{"formula": "K2HN3C3O3", "sg": "Cmcm", "case": "As replacing C (As_C) (site 2 of 2), substitution level 1/6", "xc": "LDA", "total spin moment per cell [μB]": 1, "maximum local spin moment [μB]": 0.266}
{"formula": "InNi3", "sg": "P63/mmc", "case": "Mg replacing Ni (Mg_Ni), substitution level 1/18", "xc": "GGA-PBEsol", "total spin moment per cell [μB]": 0.000, "maximum local spin moment [μB]": 0.000}
{"formula": "BiGaHRb", "sg": "P3m1", "case": "neutral vacancy on the Bi sublattice (V_Bi), 36-atom supercell", "xc": "r²SCAN+D3(BJ)-ATM", "remark": "doubtful", "total spin moment per cell [μB]": 0.500, "maximum local spin moment [μB]": 0.010}
{"formula": "BiLa3O7", "sg": "Cmcm", "case": "Ba replacing La (Ba_La) (7-fold site), substitution level 1/12", "xc": "r²SCAN", "total spin moment per cell [μB]": 1, "maximum local spin moment [μB]": 0.731}